[DFT-r2SCAN] Ca4O5Zn [R-3m, #166]: magnetic moment per atom = 0.00 μB per atom
[DFT-r2SCAN] Co2Si3Th3 [Cmcm, #63]: cell volume per atom = 20.4 Å3/atom